Simulation summary

Q: What does ωB97M-V//ωB97X-D3(BJ) give for the gas-phase EI fragmentation IrCl2(OH) + e⁻ → [IrCl(OH)]⁺ + Cl + 2e⁻ (remark: not checked against measurements; includes a large, rough spin-orbit shift; a ground state's spin is unsure; spin-contaminated)?
A: The 0 K thermochemical threshold energy is 12.11 eV.

Q: What does scalar-relativistic CCSD(T) give for an isolated pair of neutral F and Re atoms (lowest electronic state found, head-on collision, by centre-of-mass energy) (remark: not checked against measurements; lacks spin-orbit coupling, which matters here)?
A: The distance of closest approach at 1 eV is 1.454 Å, the distance of closest approach at 3 eV is 1.405 Å, the distance of closest approach at 10 eV is 1.276 Å, the distance of closest approach at 30 eV is 1.109 Å and the distance of closest approach at 100 eV is 0.891 Å.

Q: What does DFT (r2SCAN) give for R3m InGaZnO4 with Ti substituted for 4% of the Ga atoms (4.9×10²⁰ cm⁻³) (crystal with Ga and Zn in separate layers, periodic array of neutral dopants, at the undoped r2SCAN lattice, no spin-orbit coupling) (remark: the same calculation in HSE06 missed its lab check)?
A: The E_F − E_V is 2.563 eV, the upward shift of the absorption onset energy is 0.821 eV, the m*_opt (electrons) is 0.361 mₑ and the unscreened plasma energy ħω_p is 1.37 eV.

Task: estimate the DFT (r2SCAN) result for polar orthorhombic (Pca21) ZrO2 with Ba on 6.25% of the cation sites and compensating vacancies on 3.12% of the O sites (stress-free, one quasi-random Zr30Ba2O62 cell, single domain, axis 1 the long one and 3 along the polarization as counted from fluorite) (remark: not checked against measurements).
Answer: elastic stiffness coefficient c44 (Voigt notation) 79 GPa, elastic stiffness coefficient c55 (Voigt notation) 68 GPa and elastic stiffness coefficient c66 (Voigt notation) 91 GPa

Q: What does harmonic transition-state theory on RPBE//rev-vdW-DF2 give for the reaction NbCp(CO)4* → NbCp(CO)3* + CO* on Si-terminated NbSi2(10-12) (remark: the reactant is unbound in this method, so this means little)?
A: The log10 k_fwd (s⁻¹) at 200 °C is 9.6, the log10 k_fwd (s⁻¹) at 300 °C is 10.2 and the log10 k_fwd (s⁻¹) at 400 °C is 10.7.

Q: What does DFT (r2SCAN) give for F-doped ZnO (P63mc, 2.78% of O sites substituted, 1.2×10²¹ cm⁻³) (periodic array of neutral dopants, at the undoped r2SCAN lattice, no spin-orbit coupling) (remark: not checked against measurements)?
A: The number of free electrons donated by each dopant atom is 1.

Task: estimate the DFT-LDA result for oxygen-deficient Al-doped rutile TiO2 (2 Ti-site Al and 1 O vacancy in 16 f.u.) (lowest arrangement found, (001) film at +1% biaxial strain, space group Fmm2, the ideal rutile cell's axes a ≤ b) (remark: not checked against measurements; the rutile cell can't hold a distortion that may lower it).
Answer: a 4.582 Å, cell length b 4.582 Å, c 2.894 Å, volume per formula unit 30.37 Å³ and largest absolute difference between a cell angle and 90° 1.1 deg

Q: What does optB88-vdW//rev-vdW-DF2 give for the reaction Al(CH3)2* → Al(CH3)* + CH3* on Al/Sc-terminated Al3Sc(111) (remark: the same calculation in rev-vdW-DF2 missed its lab check)?
A: The E_a from the adsorbed reactant is 0.87 eV.

Q: What does HSE06 (partly with r2SCAN force constants) + T-matrix and Boltzmann transport give for Au on C's site in C [Fd-3m] (charge -1, 2 unpaired electrons, no free-carrier scattering, 1e20 defects/cm³) (remark: the same calculation in r2SCAN missed its lab check on dopants that give free carriers; leaves out scattering by the defect's spin or reorientation; rough, as its spin state depends on the k-points)?
A: The lattice thermal conductivity κ_L at 300 K in the mass-only approximation for defect scattering is 519 W m⁻¹ K⁻¹ and the κ_L (300 K, defect IFC perturbation only) is 430 W m⁻¹ K⁻¹.

Task: estimate the r2SCAN molecular dynamics result for a recoiling O atom in MgO [Fm-3m] (bonded to 6 Mg, 184-atom cell at 0 K, kicked about 3° off [100], 3° from pointing at a bonded neighbour, on a line that passes 0.1 Å from the Mg atom 2.1 Å ahead, one trajectory after a recoil of 106 eV).
Answer: final number of magnesium vacancies (V_Mg) 1, final number of oxygen vacancies (V_O) 0.00, final count of defect atoms (interstitials + shifted atoms + antisites) 1, N_repl (same-species replacements) 1 and distance between the initial and final positions of the primary knock-on atom (PKA) 0.1 Å

Task: estimate the rev-vdW-DF2//r2SCAN+rVV10 result for the reaction HF(g) → HF(surface, split or whole) on previously adsorbate-free (110) face of rutile-structure TiO2 loaded with 5.2 HF per square nanometer (1.15 nm² cell) (remark: not checked against measurements; a rebuilt layer, which a real surface needn't reach; sensitive to the slab's thickness).
Answer: integral reaction energy at this coverage, averaged from zero coverage -1.32 eV and mean ΔE_rxn from 3.5 nm⁻² up to this coverage -1.15 eV

Task: estimate the transition-state theory on rev-vdW-DF2//r2SCAN+rVV10 result for the reaction HfCp(NMe2)3 → C11H22HfN3* + H* (by C-H scission; HfCp(NMe2)3 = (cyclopentadienyl)tris(dimethylamido)hafnium) at a full inhibitor layer of benzenethiol (bound by PhSH → C6H5* + S* + ½ H2; 2.0 per nm²) on clean (110) surface of tungsten (1.48 nm² cell, gas at 10 Pa) (remark: not checked against measurements; with estimated vibrations).
Answer: Arrhenius activation energy at 250 °C, relative to the adsorbed state 0.51 eV, log10 of the forward rate constant from the adsorbed state (s⁻¹) at 250 °C 3.3 and log10 of the reactive sticking coefficient at 250 °C -8.3

Task: estimate the RPBE result for V_Al at the Al/Cu-terminated C2/m CuAl(001) surface (ideal cut, lowest-energy termination, cell with β = 125°) (remark: not checked against measurements; its lowest form is Cu vacancy plus Cu on Al's site).
Answer: E_f,eff (300 °C, stoichiometric bulk reference) 0.75 eV

Task: estimate the hybrid DFT (HSE06) result for oxygen-deficient monoclinic ZrO2 (P21/c) with Al at a cation fraction of 6.25%, compensating vacancies at 1.56% of the oxygen positions and plane-by-plane dopant filling of contiguous cation planes normal to the polar cell's b axis (stress-free, Zr30Al2O63 cell) (remark: not checked against measurements).
Answer: theoretical energy band gap (counting any defect levels) 5.35 eV

Task: estimate the DFT (r2SCAN) result for Ru migration by the vacancy mechanism in TiAlN2 [I41/amd] (an ordered alloy, on N's site, paired with a vacancy of N) (remark: this method missed its lab check; a lower path may be missing).
Answer: activation energy of diffusion at a fixed vacancy concentration 2.52 eV

Task: estimate the r2SCAN-D4//ωB97X-D3(BJ) result for the gas-phase electron-impact dissociative ionization SiHI + e⁻ → H⁺ + SiI + 2e⁻ (remark: not checked against measurements).
Answer: 0 K thermochemical threshold energy 16.51 eV

Q: What does LAK on r2SCAN geometries give for an O atom (bonded to 1 In and 3 Zn at 1.96 to 2.12 Å) in a-In–Ga–Zn–O with cation ratio In:Ga:Zn = 2:1:3 (defect-free, quenched sample 1) (remark: such values missed their lab check; a learned potential made the glass)?
A: The ¹⁷O quadrupolar coupling constant C_Q is 1.45 MHz.

Q: What does r2SCAN+rVV10 give for Y-doped polar orthorhombic Hf0.5Zr0.5O2 (Pca2₁) with Y on 6.25% of cation sites and charge-compensating vacancies on 1.56% of O sites ((111) film at +2% biaxial strain, one quasi-random Hf15Zr15Y2O63 cell, uniform polarization reversal with oxygen crossing the cation planes, through Pbcm) (remark: not checked against measurements)?
A: The energy barrier for polarization reversal is 159.9 meV per formula unit, the total energy change on polarization reversal with the dopant configuration frozen is -2.5 meV per formula unit, the c-axis spontaneous polarization, half the polarization change on switching is 70.0 μC/cm² and the out-of-plane P_s is 39.7 μC/cm².

Task: estimate the B2GP-PLYP-D3(BJ)//ωB97X-D3(BJ) result for the gas-phase DEA channel GaH3(thf) + e⁻ → GaH3⁻ + THF (thf: tetrahydrofuran) (remark: not checked against measurements).
Answer: 0 K thermochemical threshold energy 0.54 eV

Q: What does r2SCAN+rVV10//rev-vdW-DF2 give for atomic O on O-precovered Ru(10-15) (8.9 O/nm²) (1.35 nm² cell) (remark: the same calculation in rev-vdW-DF2 missed its lab check on clean surfaces; the layer rearranges into a higher form than its reference, and a lower one may exist; the search may have missed a lower arrangement of the layer)?
A: The formation energy relative to H2O(g) and H2(g) is 0.53 eV and the ΔE_ads relative to the clean surface (positive = weaker adsorption) is 1.36 eV.

Task: estimate the ωB97X-D3(BJ) result for the addition MoOF4(g) + SiH2Cl2(g) → Mo(SiH2ClO)ClF4(g).
Answer: Hirshfeld charge q_Mo in reactant 1 1.13 e, reacting Si-Cl bond distance in reactant 2 2.04 Å, Mayer bond order of the reacting Si-Cl bond in the second reactant 1.18 and Hirshfeld partial charge on the Si atom of the second reactant 0.35 e

Task: estimate the DFT (r2SCAN) result for a Zn atom (bonded to 5 O; 2.83 Å from the defect) at interstitial H (charge +1; as a hydroxyl; nearest metals In at 2.6 Å, Zn at 2.6 Å, Ga at 2.7 Å, In at 2.8 Å and Zn at 2.8 Å) in amorphous InGaZnO4 with a low mass density of 5.24 g cm⁻³ (remark: not checked against measurements; a learned potential made the glass; without the cell's charged background, about 0.2 eV higher per unit of positive charge; with the core hole its sign may differ).
Answer: Zn 1s binding energy shift in the initial-state approximation, relative to the Zn mean in the pristine film -0.11 eV and initial-state Zn 1s core-level binding energy shift relative to the same atom in the defect-free structure 0.34 eV

Task: estimate the r2SCAN+rVV10 result for wurtzite ZnO with Li on 16.7% of the cation sites and Al on 16.7% of the cation sites (stress-free, one quasi-random Zn32Li8Al8O48 cell).
Answer: average Bader charge of Zn 1.28 e, average Bader charge of Li 0.89 e, average Bader charge of Al 2.56 e and average Bader charge of O -1.43 e

Q: What does PBE0-D3(BJ)/SMD//B3LYP-D4 give for the aqueous cleavage of the Si-Ge bond of Si(OSiH3)2(GeH3)-GeH3 (a cluster model of SiGe under its native oxide) by F⁻ (3 further explicit waters, etchant at 1 mol/L, associative path) (remark: this method missed its lab check)?
A: The free energy of the pre-reaction complex with respect to the isolated reactants at 25 °C is 42.6 kJ/mol, the free energy of intermediate 1 (adduct) at 25 °C with respect to the separated reactants is 36.4 kJ/mol, the free energy of the second transition state (Si–Ge bond breaking) relative to the isolated reactants at 25 °C is 47.6 kJ/mol, the relative free energy of the bond-cleaved second intermediate bearing a new group on its center (25 °C, sum of isolated reactants set to zero) is 28.4 kJ/mol, the free energy of the third intermediate, with the bond cleaved and a new group attached to the centre, with respect to the isolated reactants at 25 °C is 49.3 kJ/mol and the Gibbs free energy of the product complex relative to the separated reactants at 25 °C is -45.8 kJ/mol.